PBE run on wurtzite ZnO (P6₃mc), neutral V_O, 36-atom simulation cell finished: mean outward shift of the defect site's first shell of neighbours = -0.181 Å, largest shift of a host atom = 0.211 Å
PBE run on Hf3NbN4 (Pm-3m), neutral N vacancy (next to 4 Hf and 2 Nb), 32-atom cell finished: mean outward shift of the defect site's first shell of neighbours = -0.032 Å, largest shift of a host atom = 0.092 Å
PBE run on ordered Ge₀.₉₃₇₅Si₀.₀₆₂₅ (Pm), neutral V_Ge (site 2 of 15), 32-atom simulation cell finished: mean outward shift of the defect site's first shell of neighbours = -0.255 Å, largest shift of a host atom = 0.288 Å
PBE run on beta-Sn₃N₄, neutral V_N (site 2 of 2), 28-atom simulation cell finished: mean outward shift of the defect site's first shell of neighbours = -0.097 Å, largest shift of a host atom = 0.149 Å
PBEsol run on Hf₄C₃N (Pm3̄m), neutral V_N, 32-atom simulation cell finished: mean outward shift of the defect site's first shell of neighbours = 0.081 Å, largest shift of a host atom = 0.081 Å
PBEsol run on InGaAlAs₃ (Imm2), neutral V_Ga, 30-atom simulation cell finished: mean outward shift of the defect site's first shell of neighbours = -0.289 Å, largest shift of a host atom = 0.372 Å
r2SCAN run on In4PAs2Sb (P3m1), neutral In vacancy (next to 3 As and 1 Sb), 32-atom cell finished: mean outward shift of the defect site's first shell of neighbours = -0.252 Å, largest shift of a host atom = 0.400 Å
PBEsol run on ScIn₂GaO₆ (R3), neutral V_Ga, 40-atom simulation cell finished: mean outward shift of the defect site's first shell of neighbours = 0.213 Å, largest shift of a host atom = 0.261 Å
r2SCAN run on LiRh₂Si₂ (P4/mbm), neutral V_Si, 30-atom simulation cell finished: mean outward shift of the defect site's first shell of neighbours = -0.103 Å, largest shift of a host atom = 0.604 Å
PBE run on stannite Cu₂CoSiS₄, neutral V_Si, 32-atom simulation cell (remark: not the ground state) finished: mean outward shift of the defect site's first shell of neighbours = 0.073 Å, largest shift of a host atom = 0.152 Å
rev-vdW-DF2 run on WMoTe4 (P-6m2), neutral Te-on-Mo antisite, 24-atom cell finished: mean outward shift of the defect site's first shell of neighbours = 0.271 Å, largest shift of a host atom = 0.613 Å
PBEsol run on TiSn₃S₄Te₄ (R3m), neutral V_S (next to 3 Sn), 24-atom simulation cell finished: mean outward shift of the defect site's first shell of neighbours = -0.065 Å, largest shift of a host atom = 0.572 Å
PBEsol run on 2H delafossite CuGaO₂, neutral V_Ga, 32-atom simulation cell finished: mean outward shift of the defect site's first shell of neighbours = 0.119 Å, largest shift of a host atom = 0.152 Å
PBE+D3(BJ) run on HfCl₄ (P1̄), neutral V_Cl (2-fold site), 30-atom simulation cell finished: mean outward shift of the defect site's first shell of neighbours = -0.043 Å, largest shift of a host atom = 0.775 Å
PBE run on InGa₃As₂Sb₂ (Amm2), neutral As_Sb (next to 4 Ga), 32-atom simulation cell finished: mean outward shift of the defect site's first shell of neighbours = -0.121 Å, largest shift of a host atom = 0.130 Å
PBE+D3(BJ) run on ordered WS₁.₅Se₀.₅ (Pmm2), neutral V_S (site 1 of 3), 24-atom simulation cell finished: mean outward shift of the defect site's first shell of neighbours = -0.046 Å, largest shift of a host atom = 0.078 Å
PBEsol run on TeSe5 (P1), neutral Se vacancy (site 2 of 5), 30-atom cell finished: mean outward shift of the defect site's first shell of neighbours = 0.047 Å, largest shift of a host atom = 0.416 Å
PBEsol run on Be4NiSi (F-43m), neutral Be-on-Ni antisite, 24-atom cell finished: mean outward shift of the defect site's first shell of neighbours = 0.008 Å, largest shift of a host atom = 0.052 Å
PBEsol run on RbMg₄ScAs₄ (P2/m), neutral V_Mg (7-fold site), 30-atom simulation cell finished: mean outward shift of the defect site's first shell of neighbours = -0.136 Å, largest shift of a host atom = 0.258 Å
PBEsol run on Ni₂CuAl₃ (Cmmm), neutral Ni_Cu, 24-atom simulation cell finished: mean outward shift of the defect site's first shell of neighbours = -0.014 Å, largest shift of a host atom = 0.040 Å
PBEsol run on HfZr₂TiO₈ (Pm), neutral V_Zr (site 1 of 2), 24-atom simulation cell finished: mean outward shift of the defect site's first shell of neighbours = 0.227 Å, largest shift of a host atom = 1.371 Å
PBEsol run on MgY₂Ge₂ (P4/mbm), neutral V_Mg, 30-atom simulation cell finished: mean outward shift of the defect site's first shell of neighbours = 0.013 Å, largest shift of a host atom = 0.051 Å
PBE run on Lu2TaNbO8 (P2), neutral Lu vacancy (site 1 of 2), 24-atom cell finished: mean outward shift of the defect site's first shell of neighbours = 0.171 Å, largest shift of a host atom = 0.315 Å
r2SCAN run on elpasolite (K₂NaAlF₆), neutral V_Al, 40-atom simulation cell finished: mean outward shift of the defect site's first shell of neighbours = 0.009 Å, largest shift of a host atom = 0.424 Å
PBE run on Fe₃Co₂Ni (Cmmm), neutral Fe_Co, 24-atom simulation cell finished: mean outward shift of the defect site's first shell of neighbours = 0.002 Å, largest shift of a host atom = 0.014 Å
PBE run on VCoSi (F-43m), neutral V-on-Co antisite, 24-atom cell finished: mean outward shift of the defect site's first shell of neighbours = 0.050 Å, largest shift of a host atom = 0.076 Å
PBE run on TlBi2 (P6/mmm), neutral Bi-on-Tl antisite, 36-atom cell finished: mean outward shift of the defect site's first shell of neighbours = -0.016 Å, largest shift of a host atom = 0.030 Å
PBE+D3(BJ) run on NbAs₂ (I4/mmm), neutral V_Nb, 27-atom simulation cell finished: mean outward shift of the defect site's first shell of neighbours = -0.003 Å, largest shift of a host atom = 0.045 Å
PBE run on SnSi5C6 (P3m1), neutral C vacancy (site 6 of 6), 36-atom cell finished: mean outward shift of the defect site's first shell of neighbours = -0.025 Å, largest shift of a host atom = 0.179 Å
LDA run on GaAl3O6 (R3), neutral Al vacancy (site 3 of 3), 40-atom cell finished: mean outward shift of the defect site's first shell of neighbours = 0.169 Å, largest shift of a host atom = 0.212 Å
r2SCAN run on CsCl-type RuGa, neutral V_Ru, 32-atom simulation cell finished: mean outward shift of the defect site's first shell of neighbours = -0.013 Å, largest shift of a host atom = 0.017 Å
PBEsol run on Zr₂CN (R3̄m), neutral V_C, 28-atom simulation cell finished: mean outward shift of the defect site's first shell of neighbours = 0.094 Å, largest shift of a host atom = 0.096 Å